Compound  System  Functional  Remark  Oxygen-17 quadrupolar coupling C_Q [MHz]
amorphous InGaZnO4  O atom (bonded to 1 Ga and 3 Zn at 1.81 to 2.17 Å), defect-free, quenched sample 4  LAK on r2SCAN geometries  such values missed their lab check; a learned potential made the glass  2.16